First-principles data

According to r2SCAN+rVV10, Li2TeO4 (space group P21/c) has a bulk modulus of 102 GPa.

According to HSE06, Cs5Rb10Cu15SbO4(AsO4)9 (space group Cm) has a computed band gap of 3.24 eV.

At the r²SCAN level, Cs2PbTiO4 (space group R-3m) shows a heat of formation of -2.26 eV per atom.

At the r²SCAN level, NaSc3Ga4Hf2N10 (space group R3m) shows an average volume per atom of 11.8 Å³ per atom.

At the r2SCAN+rVV10 level, GaAl5Sb6 (space group P31m) shows a magnetic moment per atom of 0.00 Bohr magnetons per atom.

According to r²SCAN, the (021) surface of ScNi3 (space group Cmcm) has a specific surface energy of 2.10 J/m^2.

At the a learned potential (on structures that it relaxed and DFT didn't) level, LiTiSiO4 (space group Pnma) (ion: Cu, by: interstitial, directions: 1) shows a MLFF-predicted migration energy E_m of Cu_i along the easiest route of 1.91 eV.

At the r2SCAN+rVV10 level, PtSb2(PO4)2(P2O7)2 (space group R-3) shows a ρ_calc of 4.17 g cm⁻³, an E_compound − E_competing phases of 25 meV per atom and a cohesive energy of 5.03 eV per atom.

According to Boltzmann equation in r2SCAN, with Y's mass set to 10.8, YCu16In8B7Se32 (space group P-4) (temperature: 300, mass of: Y, mass: 10.8) has a wave-like tunneling fraction of the lattice thermal conductivity at 300 K from the Boltzmann transport equation in r2SCAN with the mass of one element altered of 27.60 %, a r2SCAN BTE 4ph share of heat-carrying phonon scattering at T = 300 K with mass substitution on one element of 12.2 %, a phonon mean free path at 50% cumulative lattice thermal conductivity at 300 K (BTE, r2SCAN, one element's mass changed) of 59.5 nm, a r2SCAN phonon thermal conductivity in the a direction at 300 K from Boltzmann transport theory with one element's mass artificially altered of 1.00 W/(m K), a phonon thermal conductivity along the b axis at T = 300 K from r²SCAN Boltzmann transport calculations with the mass of one atomic species modified of 1.00 W/(m K) and a lattice thermal conductivity along the c axis at 300 K (BTE, r2SCAN, one element's mass modified) of 1.05 W/(m K).

According to r²SCAN, Ta3Ga2N (space group P4132) has an average volume per atom of 14.2 Å³ per atom.

According to G0W0 from r2SCAN (with r2SCAN's spin-orbit coupling added), CdZn3In2Al2As4S4 (space group P1) has a computed G0W0+SOC direct band gap of 2.31 eV and a computed difference between the direct and fundamental band gaps (G0W0+SOC) of 0.00 eV.

According to HSE06, MgCd2BeS4 (space group Pc) has a magnetic moment per atom of 0.00 Bohr magnetons per atom.

According to r²SCAN, Ti4Sb3Te (space group P63/mmc) has a ρ_calc of 6.39 g cm⁻³, an E_compound − E_competing phases of 24 meV per atom, a cohesive energy of 4.19 eV per atom and a D(E_F) of 0.57 per eV per atom.

According to r²SCAN, SrCa3Sn6Ge2P8 (space group R-3m) has an average volume per atom of 24.1 Å³ per atom.

At the r²SCAN level, BaBiInWO6 (space group P21/m) shows a heat of formation of -2.10 eV per atom.

At the r²SCAN level, BaMg3Al2Ge2O10Cl2 (space group C2) shows a ρ_calc of 3.96 g cm⁻³, an E_compound − E_competing phases of 26 meV per atom and a cohesive energy of 5.39 eV per atom.

At the r2SCAN+U level, Cr2WO6 (space group Pbcn) shows a ρ_calc of 6.91 g cm⁻³ and an E_compound − E_competing phases of 19 meV per atom. Measurements on Cr2WO6 (P42/mnm) find a density of 6680 kg/m³.

At the derived from HSE06, and from the study of doping limits (r2SCAN, against HSE06's band edges) level, LiAgZn4Al2O8 (space group Pc) shows a doping-limit window width of 0.58 eV.

At the r2SCAN+rVV10 level, interstitial Ag (Ag(i)) in ordered ZrSe0.5S1.5 (space group R-3m) shows a relaxation volume Ω_rel of an interstitial silver atom of 16.7 Å3 and a total magnetic moment of the cell with one extra Ag atom relative to the pristine cell of 0.00 Bohr magnetons.

According to HSE06, Tl2TiO5 (space group Pnma) has a computed smallest direct gap of 1.92 eV, a computed energy gap including spin-orbit interaction of 1.91 eV, a ρ_calc of 8.78 g cm⁻³ and an E_compound − E_competing phases of -1 meV per atom.

At the r²SCAN level, the TaPd3(011) surface (space group Pmmn) shows a specific surface energy of 2.00 J/m^2.

At the r2SCAN+rVV10 level, Rb2CuNbTe4 (space group C2) shows a computed band gap of 1.06 eV.

According to r2SCAN+rVV10, GaTeI (space group Pnnm) has an average volume per atom of 34.7 Å³ per atom.

According to r²SCAN, TiTaReAu (space group P4/nmm) has a ρ_calc of 15.58 g cm⁻³, an E_compound − E_competing phases of 13 meV per atom, a cohesive energy of 6.38 eV per atom and a D(E_F) of 0.30 per eV per atom.

According to r²SCAN, a neutral S vacancy in ThMo6S8 (space group R-3) has a ΔM_tot per vacancy of 0.00 Bohr magnetons.

At the r²SCAN level, MoO3 (space group P2/c) shows a magnetic moment per atom of 0.00 Bohr magnetons per atom.

At the r²SCAN level, the ScHf9N12(132) surface (space group C2/m) shows a vacuum work function of 2.55 eV.

At the r²SCAN level, the Ni5Pt3(111) surface (space group P2/m) shows a specific surface energy of 1.81 J/m^2.

At the HSE06 level, Ba8PdTa16O24(PO3)(PO4)15 (space group R3) shows a computed energy gap including spin-orbit interaction of 2.46 eV.

According to r²SCAN, the Ti2Re(10-10) surface (space group P-3m1) has a specific surface energy of 2.62 J/m^2.

According to HSE06, TlZnScSe3 (space group P63mc) has a computed smallest direct gap of 2.16 eV, a computed energy gap including spin-orbit interaction of 1.35 eV, a ρ_calc of 6.00 g cm⁻³ and an E_compound − E_competing phases of 26 meV per atom.

At the r²SCAN level, L12 MnNi3 shows a shear modulus of 100 GPa and a Young's modulus E of 254 GPa.